Simulation summary

## AlSnIrO6 (space group P-31c)
DFT-r2SCAN results
EFG tensor eigenvalue Vzz for O: 8.43 ×10²¹ V/m²
EFG asymmetry parameter η at the O site: 0.77
size of the O NMR quadrupolar coupling CQ: 5.22 MHz
highest-frequency O NQR line: 1.43 MHz

## K2PdH4 (space group I4/mmm)
DFT-r2SCAN results
EFG tensor eigenvalue Vzz for K: -1.04 ×10²¹ V/m²
EFG asymmetry parameter η at the K site: 0.00
size of the K NMR quadrupolar coupling CQ: 1.52 MHz
highest-frequency K NQR line: 0.759 MHz
EFG tensor eigenvalue Vzz for H: 0.97 ×10²¹ V/m²
EFG asymmetry parameter η at the H site: 0.04

## GaZnRh (space group Pmmm)
DFT-r2SCAN results
EFG tensor eigenvalue Vzz for Rh: -7.32 ×10²¹ V/m²
EFG asymmetry parameter η at the Rh site: 0.27
EFG tensor eigenvalue Vzz for Zn: 11.3 ×10²¹ V/m²
EFG asymmetry parameter η at the Zn site: 0.57
size of the Zn NMR quadrupolar coupling CQ: 33.3 MHz
highest-frequency Zn NQR line: 9.46 MHz

## TlSr2PuBr8 (space group P2/m)
r²SCAN+U results
EFG tensor eigenvalue Vzz for Tl: 7.36 ×10²¹ V/m²
EFG asymmetry parameter η at the Tl site: 0.99
EFG tensor eigenvalue Vzz for Sr: -2.27 ×10²¹ V/m²
EFG asymmetry parameter η at the Sr site: 0.74
size of the Sr NMR quadrupolar coupling CQ: 16.8 MHz
highest-frequency Sr NQR line: 2.67 MHz

## Hf2Si (space group Pnma)
DFT-r2SCAN results
EFG tensor eigenvalue Vzz for Si: 2.43 ×10²¹ V/m²
EFG asymmetry parameter η at the Si site: 0.08

## Na2Mg(SO4)2·16H2O (space group P-1)
r²SCAN+rVV10 results
EFG tensor eigenvalue Vzz for Na: -0.42 ×10²¹ V/m²
EFG asymmetry parameter η at the Na site: 0.78
size of the Na NMR quadrupolar coupling CQ: 1.05 MHz
highest-frequency Na NQR line: 0.577 MHz
EFG tensor eigenvalue Vzz for Mg: 0.81 ×10²¹ V/m²
EFG asymmetry parameter η at the Mg site: 0.13

## PuYNa2O6 (space group R3)
r²SCAN+U results
EFG tensor eigenvalue Vzz for Y: 1.20 ×10²¹ V/m²
EFG asymmetry parameter η at the Y site: 0.00

## SnNaKS3 (space group Cmcm)
r²SCAN+rVV10 results
EFG tensor eigenvalue Vzz for K: -0.35 ×10²¹ V/m²
EFG asymmetry parameter η at the K site: 0.66
size of the K NMR quadrupolar coupling CQ: 0.507 MHz
highest-frequency K NQR line: 0.271 MHz
EFG tensor eigenvalue Vzz for Na: 0.77 ×10²¹ V/m²
EFG asymmetry parameter η at the Na site: 0.43

## PbCsAsS4 (space group P21)
r²SCAN+rVV10 results
EFG tensor eigenvalue Vzz for Cs: 5.56 ×10²¹ V/m²
EFG asymmetry parameter η at the Cs site: 0.77
size of the Cs NMR quadrupolar coupling CQ: 0.461 MHz
highest-frequency Cs NQR line: 0.093 MHz
EFG tensor eigenvalue Vzz for Pb: 9.67 ×10²¹ V/m²
EFG asymmetry parameter η at the Pb site: 0.38

## Rh2CrSc (space group P4/mmm)
DFT-r2SCAN results
EFG tensor eigenvalue Vzz for Sc: 0.04 ×10²¹ V/m²
EFG tensor eigenvalue Vzz for Cr: -0.31 ×10²¹ V/m²
EFG asymmetry parameter η at the Cr site: 0.00
size of the Cr NMR quadrupolar coupling CQ: 1.14 MHz
highest-frequency Cr NQR line: 0.568 MHz
EFG tensor eigenvalue Vzz for Rh: -6.07 ×10²¹ V/m²

## AgAc2CsS4 (space group Cmcm)
r²SCAN+rVV10 results
EFG tensor eigenvalue Vzz for Ac: 7.15 ×10²¹ V/m²
EFG asymmetry parameter η at the Ac site: 0.17

## Zn2AuCu2 (space group C2/m)
DFT-r2SCAN results
EFG tensor eigenvalue Vzz for Cu: -1.26 ×10²¹ V/m²
EFG asymmetry parameter η at the Cu site: 0.50
size of the Cu NMR quadrupolar coupling CQ: 6.73 MHz
highest-frequency Cu NQR line: 3.50 MHz
EFG tensor eigenvalue Vzz for Zn: 1.85 ×10²¹ V/m²
EFG asymmetry parameter η at the Zn site: 0.73